{"formula": "HfZrSe4", "sg": "P2/c", "xc": "PET-OMAD-S+D3(BJ) (machine-learned potential)", "volume [A^3/atom]": 22.6}
{"formula": "Bi4Sb4S6Te3Se3", "sg": "Pm, No. 6", "xc": "PBE+D3", "volume [A^3/atom]": 28.1}
{"formula": "Ga3Tl3Se5Te", "sg": "Cm, No. 8", "xc": "r2SCAN+D3(BJ)", "volume [A^3/atom]": 28.7}
{"formula": "Sc2InN3", "sg": "I4/mmm", "xc": "vdW-DF-cx", "volume [A^3/atom]": 11.8}